Calculated properties

| Formula | Space group | Theory | Lowest Γ-point phonon frequency excluding acoustic modes (imaginary reported as negative) [1/cm] |
|---|---|---|---|
| tetragonal CrCdSi4O10 | P4/ncc | HSE06 | 42.52 |